Computed values

We ran LDA on the (11-20) surface of ScZn2 (P6/mmm) (8.6 Å film) and found that its E_vac − EF is 4.37 eV.
When a Sn dopant on a Ti site in Ti2GaN (P63/mmc, no. 194) (1-in-16 replacement) is calculated with GGA-PBEsol, the average DOS within approximately ±0.4 eV of the Fermi level is 0.437 states/eV per atom.
When a MgTa4Rh5(110) slab (P4/mmm, no. 123) (8.2-Å-thick slab) is calculated with r2SCAN+SOC, the E_vac − EF is 4.52 eV.
When a (100)-oriented slab of Fr4OCl2 (slab thickness of about 14 Å, indexed in the ordered cell, Fr atoms nearest the surface replaced with Rb) is calculated with GGA-PBEsol, the electron affinity is 1.78 eV.
When a neutral S vacancy (next to 6 Pb) in Pb4SnS4Se (C2/m) (30-atom cell, from the pure elements) is calculated with r2SCAN+rVV10, the energy of formation is 2.58 eV.
When a neutral Zr vacancy (next to 1 Bi and 11 Zr) in Zr8Bi (I4/mmm) (27-atom cell) is calculated with GGA-PBEsol, the average DOS within approximately ±0.4 eV of the Fermi level is 1.182 states/eV per atom.
We ran SCAN+rVV10 on a RbHgF2Br(010) slab (P21/m, no. 11) (9.7-Å-thick slab) (remark: doubtful: it includes the strain energy of another functional's geometry) and found that its specific surface energy is 0.23 J/m^2.
We ran LDA on a (100)-oriented slab of SrAg5In (t ≈ 7 Å, outermost Ag atoms replaced with Li) and found that its average DOS within approximately ±0.2 eV of the Fermi level is 0.479 states/eV per atom.
When Ca substituting for Sr in Sr2Al3Sn (R-3m) (1 in 8) is calculated with AM05 (remark: doubtful: it includes the strain energy of another functional's geometry), the energy of substitution is -0.03 eV.
When a ScCuSnS3(110) slab (Cmc21, no. 36) (10.8-Å-thick slab) is calculated with r2SCAN+SOC, the electron affinity is 3.68 eV.
When a Cu dopant on a Si site in X1-lutetium oxyorthosilicate (1-in-4 replacement) is calculated with HSE, the unit-cell parameter a is 9.158 Å, the b-axis lattice constant is 6.658 Å, the unit-cell edge length c is 6.679 Å, the ⟨dNN⟩ (dopant site, 4-fold coordination) is 1.807 Å and the relative variation of the volume per atom is 1.860 %.
When Cd substituting for Al in PdGa4Al (I4/mcm) (25% Cd) is calculated with r²SCAN, the unit-cell parameter a is 6.414 Å, the unit-cell edge length c is 10.03 Å, the ⟨dNN⟩ (dopant site, 10-fold coordination) is 2.824 Å and the relative variation of the volume per atom is 1.936 %.
When BaAuGa (P213) is calculated with optB88-vdW, the average DOS within approximately ±0.4 eV of the Fermi level is 0.408 states/eV per atom.
We ran PBEsol+U on a Eu dopant on a La site in rhombohedral lanthanum gallate (R-3c, no. 167) (1-in-8 replacement) and found that its total magnetic moment per cell is 6.001 μB and its highest spin magnetic moment among all atomic sites is 6.214 μB.
We ran optB86b-vdW on W8Cr (I4/mmm) (remark: doubtful: it includes the strain energy of another functional's geometry) and found that its heat of formation is 0.03 eV/atom.
When MgAu8Ga2 (C2/m, no. 12) is calculated with HSE (remark: doubtful: it includes the strain energy of another functional's geometry), the heat of formation is -0.22 eV/atom.